Calculated properties

PBEsol predicts that PtNiGe2 (Pmn21) has a formation energy from the elements of -0.4 eV/atom.
WC predicts that monoclinic AlGa2In5P3Sb5 (No. 6) (remark: doubtful: it includes the strain energy of another functional's geometry) has a formation energy from the elements of -0.1 eV/atom.
In experiments on AuCu3 (L12, Pm-3m), the formation enthalpy is -26.8 kJ/mol. PBE predicts that hexagonal AuCu3 (No. 187) has a formation energy from the elements of 0.1 eV/atom.
PBE+D3(BJ) predicts that Ga5AlSb2As4 (P1) (remark: doubtful: it includes the strain energy of another functional's geometry) has a formation energy from the elements of -0.2 eV/atom.
LDA gives trigonal Mg3O4Zn (No. 156) a formation energy from the elements of -2.7 eV/atom.
PET-OMAD-S (machine-learned potential) predicts that a sheet of rhombohedral AsGe2V (No. 160) (1L) (remark: doubtful: it includes the strain energy of another functional's geometry) has a formation energy from the elements of 0.2 eV/atom.
PET-MAD-S 1.6 (machine-learned potential) predicts that Hg5SSe2Te2 (R3m) has a formation energy from the elements of -0.2 eV/atom.
MACE-MPA-0 (machine-learned potential) predicts that a sheet of monoclinic Nb2SSe7Ta2 (No. 8) (1L) (remark: doubtful: it includes the strain energy of another functional's geometry) has a formation energy from the elements of -0.8 eV/atom.
SevenNet-l3i5 (machine-learned potential) predicts that La2OS2 (Pnma) has a formation energy from the elements of -2.7 eV/atom.
optB86b-vdW gives GaAlNSb (P2221) a formation energy from the elements of -0.2 eV/atom.
PBE gives trigonal Co3CuNi2 (No. 164) a formation energy from the elements of 0.0 eV/atom.
PBE+D3(BJ) predicts that monoclinic Ga3InSe4 (No. 6) has a formation energy from the elements of -0.5 eV/atom.